## a-InGaO (In:Ga = 3:1), In atom (with a share of the trapped electrons; neighbours O at 2.13, 2.20, 2.21, 2.25 and 2.33 Å; nearest metal In at 3.02 Å; 2.36 Å from the defect) at an O vacancy holding one H (charge -1; as H on metal; the missing O was bonded to 4 In; nearest metals In at 1.7 Å, In at 2.3 Å, In at 2.4 Å, In at 2.7 Å and In at 3.2 Å)
r2SCAN results
remark: not checked against measurements; a learned potential made the glass; it may ionize in a larger cell; metals trap two of the electrons, and in HSE06 such forms are almost never as stable as charge +1; without the cell's charged background, about 0.2 eV higher per unit of positive charge; with the core hole its sign may differ
initial-state contribution to the In 1s binding energy shift from the average over In atoms in the defect-free film: 0.23 eV
defect-induced initial-state shift in the In 1s binding energy of the same atom: 0.05 eV